DFT results

With HSE06, we obtain for Fe substituting for Ni in Ba3CaNi (R-3m) (1 in 7) (remark: doubtful: it includes the strain energy of another functional's geometry) a substitution energy of 1.55 eV.